DFT results

Within DFT (PBEsol), Ge2Si2C (space group R3m, No. 160) is found to have a formation energy of 0.4 eV per atom.
Be6TeS5 (space group Cm, No. 8) was studied in PET-MAD-S 1.6 (machine-learned potential), where its formation energy equals -1.1 eV per atom.
Within revPBE, Na3PSe4 (space group P-42_1c, No. 114) is found to have a formation energy of -0.8 eV per atom.
Within DFT (PBE), wurtzite ZnTe is found to have a formation energy of -0.5 eV per atom. In the lab, ZnTe (zincblende, F-43m) shows a formation enthalpy of -120.5 kJ/mol (298 K).
LiNaAg2O2 (lithium sodium silver oxide) (space group C2/c, No. 15) was studied in MACE-MPA-0 (machine-learned potential), where its formation energy equals -0.9 eV per atom.
Within DFT (LDA), AlNbN2Br2 (space group Pm, No. 6) (remark: doubtful: it includes the strain energy of another functional's geometry) is found to have a formation energy of -1.1 eV per atom.
Li4As3PSe8 (space group Cm, No. 8) was studied in DFT (PBEsol), where its formation energy equals -0.5 eV per atom.
Within DFT (PBEsol), NaLi2N3O6 (space group Imm2, No. 44) is found to have a formation energy of -1.0 eV per atom.
TiCoPtAl (space group Pmmm) was studied in PET-OMat-S (machine-learned potential), where its formation energy equals -0.7 eV per atom.
Zr4PtPd3Ge4 (zirconium platinum palladium germanide) (space group Pm, No. 6) was studied in DFT (PBE), where its formation energy equals -0.9 eV per atom.
Within r2SCAN+rVV10, Ta2O5 (tantalum oxide) (space group Pbam, No. 55) (remark: doubtful: it includes the strain energy of another functional's geometry) is found to have a formation energy of -3.0 eV per atom. In the lab, Ta2O5 (phase not stated) shows a formation enthalpy of -489 kcal/mol (298 K).
Within DFT (PBEsol), Na2PdF4 (sodium palladium fluoride) (space group P2_1/c, No. 14) is found to have a formation energy of -2.1 eV per atom.